Compound, Space group, Case, Theory, Solution energy of P on the Co site [eV], Solution energy of P on the Co site at saturation [eV], Volume change per P atom substituting for Co [Å3]
orthorhombic CoB, Pnma, phosphorus dissolved at low concentration, r2SCAN meta-GGA, 3.85, 4.84, 4.1